DFT results

1. Mg2AlTi9N12 in P-3m1, anion: N: DFT (r2SCAN) energy of hydrolysis to NH3 -1.65 eV per H₂O